DFT results

melt-quenched amorphous InGaZnO4 (quench rate 3 K/ps), O atom (bonded to 1 In and 2 Ga; 3.35 Å from the defect) at an O vacancy (charge 0; the missing O was bonded to 3 In and 1 Zn; nearest metals Zn at 1.7 Å, In at 1.8 Å, In at 2.6 Å, In at 3.1 Å and In at 3.3 Å) | r²SCAN (remark: not checked against measurements; a learned potential made the glass; with the core hole its sign may differ) | initial-state O 1s binding-energy shift (relative to its element's mean in the defect-free film): 0.15 eV | initial-state O 1s binding-energy shift (relative to the same atom without the defect): -0.05 eV